Calculated properties

Compound & System & Method & Remark & C_Q(¹⁷O) [MHz] \\
\hline
a-InGaZnO$_{4}$ (low density, 4.75 g/cc) & O atom (bonded to 1 In, 1 Ga and 1 Zn; to 2 In, 1 Ga and 1 Zn without the defect; 1.85 Å from the defect) at interstitial H (charge +1; as a hydroxyl; nearest metals Zn at 2.4 Å, In at 2.5 Å, Zn at 2.8 Å, Zn at 2.9 Å and Ga at 3.2 Å) & LAK on r²SCAN geometries & such values missed their lab check; a learned potential made the glass; includes a lasting rearrangement of the glass & 3.03 \\